First-principles data

1. Ru₂GaP (#4): DFT-r2SCAN volume 13.7 Å³/atom
2. CsKSnCl₆ (#216), (110) surface plane, slab thickness = 3.7 Å: PBE+D3(BJ) (remark: doubtful: it includes the strain energy of another functional's geometry) surface energy 0.19 J/m2
3. rhombohedral Ni₃S₂, (10-11) surface plane, slab thickness = 12.0 Å: revPBE surface energy 0.64 J/m2
4. AgY (Pm-3m), neutral Y-on-Ag antisite, 32-atom cell, Y-rich: DFT-r2SCAN formation energy 1.18 eV
5. WS₂, free-standing 2D crystal: DFT-PBE ionization energy 5.57 eV
6. ScAlN2 (P4/mmm), (110) surface, 8.7 Å film: rev-vdW-DF2 ionization energy 3.93 eV
7. MgB2H8 (P42nm): PBE0 calculated band gap 7.44 eV
8. rock salt SnP, (001) surface plane, slab thickness = 22.4 Å: revPBE work function 4.14 eV